DFT results

crystal & space group & case & theory & remark & result \\
\hline
ZnInGaO4 (IGZO) & R3m, #160 & Br_{O} center, ordered arrangement assumed, charge q = +1, O-site local environment: 1 × Ga, 3 × Zn & r2SCAN & - & bromine–zinc distance for the 3 closest zinc neighbors 2.45 Å; Br–Zn bond-stretching force constant (3 nearest Zn neighbours) 3.8 eV/Å²; d(Br–Ga) to the closest Ga atom 2.56 Å; k_stretch(Br–Ga) for the nearest Ga 2.3 eV/Å² \\
amorphous In-Zn oxide (In:Zn = 1:5) & - & O atom (bonded to 1 In and 3 Zn at 1.91 to 2.16 Å), defect-free, quenched sample 6 & r2SCAN with semicore states & such values missed their lab check; a learned potential made the glass & ¹⁷O NMR quadrupolar coupling parameter C_Q -0.73 MHz \\
sandwich of m-phase HfO2(010) between molybdenum (110) slabs (oxygen content raised by 5.6 atoms per nm²) & - & O atom (bonded to 3 Hf at 2.09 to 2.16 Å and 1 Ti at 2.32 Å; bonded to the added Ti; 4.3 Å into the monoclinic HfO2(010) from the electrode's outer plane) at Ti on Hf's site (3.2 Å into the monoclinic HfO2(010) from the electrode's outer plane) in a stack & LAK ΔSCF on r2SCAN geometries & atoms' shifts narrowly missed their lab check; one small model of the interface; the shift's zero is unsure by a few tenths of an eV & O 1s XPS chemical shift relative to the average binding energy 3–5.5 Å from the metal electrode in defect-free monoclinic HfO2(010) -0.21 eV \\
amorphous In-Ga-Zn oxide (In:Ga:Zn = 10:1:1) & - & O atom (bonded to 4 In; 3.34 Å from the defect) at an O vacancy holding one H (charge -1; as H on metal; the missing O was bonded to 3 In and 1 Zn; nearest metals In at 2.1 Å, In at 2.1 Å, Zn at 2.2 Å, In at 2.6 Å and Zn at 3.7 Å) & r2SCAN & not checked against measurements; a learned potential made the glass; it may ionize in a larger cell; metals trap two of the electrons, and in HSE06 such forms are almost never as stable as charge +1; without the cell's charged background, about 0.2 eV higher per unit of positive charge; with the core hole its sign may differ & O 1s XPS binding energy shift (initial-state approximation) referenced to the mean of all O sites in the defect-free film 0.11 eV; ΔEB(O 1s, initial state) with respect to the same site in the defect-free cell -0.15 eV \\
quartz (silicon(IV) oxide) & P3221, #154 & nearest-neighbor Zr_{Si}–C_{O} pair, charge +1, spin 1/2, about C1 symmetry, nucleus: C with 1 O at 1.35 Å, 1 Si at 1.82 Å and 1 Zr at 2.13 Å, part of the defect and with the most spin & PBEsol on HSE06 geometries & a lower, rearranged state exists & ¹³C isotropic hyperfine parameter a_iso 46.9 MHz; dipolar ¹³C hyperfine coupling constant T (A∥ = a_iso + 2T) 48.8 MHz; net unpaired spin inside the atomic Voronoi polyhedron 0.571 electrons \\
a parallel bilayer of Bi2SeTe2 in AbCaB AbCaB stacking & - & sites lettered from the bottom, anions in capitals & rev-vdW-DF2 & not checked against measurements & rigid-layer shear (C) mode frequency 8.7 cm⁻¹; rigid-layer breathing mode frequency 18.2 cm⁻¹ \\
theta-aluminium oxide & - & nearest-neighbor H_{i}–H_{i} pair, charge -1, spin 1/2, about C1 symmetry, nucleus: Al with 4 O at 1.76 to 1.83 Å and 1 H at 2.00 Å, 2.0 Å from the atom with the most spin & r2SCAN on HSE06 geometries & this charge is never the stable one; the isotropic part lacks core polarization & isotropic ²⁷Al HFCC 11.2 MHz; axial part b of the aluminum-27 hyperfine interaction (A∥ = A_iso + 2b) 7.42 MHz \\
NiSi2 & Fm-3m & Sc migration by the vacancy mechanism, starting from Sc on Ni's site and a vacancy of Ni, whose lowest pair has Sc moved to Si's site & RPBE on r2SCAN geometries & not checked against measurements; the host rearranges differently round the pair and the lone vacancy & Eb(solute–vacancy), with Eb > 0 for attraction 1.78 eV \\